We ran r2SCAN+D3(BJ) on ordered InSe0.25S0.75 (Pm) and found that its average distance from S to its 3 nearest neighbors is 2.529 Å and its average distance from Se to its 3 nearest neighbors is 2.624 Å.